First-principles data

TlCaErBr₆ [P3̄1c] was studied in r2SCAN+rVV10 shifted to the HSE06 gap, where its long-wavelength refractive index equals 1.86, its high-frequency dielectric constant ε∞ equals 3.48, its real part of the complex refractive index at 589 nm equals 1.91, its long-wavelength Δn equals 0.007, its birefringence Δn at 589 nm equals 0.006 and its Abbe number (νd) equals 25.